{"formula": "ordered Hf0.25Ti0.75O2", "sg": "No. 115", "case": "strained +4.5% in shear between [110] and [001]", "xc": "GFN1-xTB (tight binding)", "shear stress [GPa]": 2.211}